{"formula": "BaLaNO", "sg": "R3m", "xc": "PBEsol+D4", "directional harmonic mean hole mass ⟨1/m_h*⟩⁻¹ [m_0]": 1.039, "C11 [GPa]": 143.4, "C12 [GPa]": 93.37, "C13 [GPa]": 64.90, "C33 [GPa]": 160.8, "C44 [GPa]": -5.14}
{"formula": "Co6ZnGaSn4", "sg": "P6/mmm", "xc": "MACE-MPA-0 (machine-learned potential)", "enthalpy of formation [eV per atom]": -0.03}
{"formula": "SrCaSn2O6", "sg": "Imm2", "xc": "DFT-PBEsol", "lowest zone-center optical phonon frequency (negative if imaginary) [cm^-1]": -43.90, "average ε_∞": 4.423, "n_∞ (orientational average)": 2.103}
{"formula": "ordered MgSe0.5Te0.5", "sg": "R3m", "case": "(0001) plane strained biaxially by -3.6%, remaining dimensions unchanged", "xc": "v2-sregTM", "theoretical smallest valence-to-conduction band gap at the same k-point [eV]": 2.187}
{"formula": "Sc2RuNi", "sg": "Fm-3m", "xc": "WC", "cell volume per atom [Å^3/atom]": 15.6}
{"formula": "germanium carbide", "sg": "P-6m2", "case": "-1% (0001) biaxial strain", "xc": "CHGNet 0.3.0 (machine-learned potential)", "lowest zone-center optical phonon frequency (negative if imaginary) [cm^-1]": 59.42}
{"formula": "KSrRhF6", "sg": "P312", "xc": "DFT-r2SCAN", "remark": "without LO-TO splitting", "highest optical phonon frequency at Γ [cm^-1]": 528}
{"formula": "Ca2Sc2Si2O", "sg": "I4/mmm", "xc": "DFT-r2SCAN", "lowest zone-center optical phonon frequency (negative if imaginary) [cm^-1]": 150.2}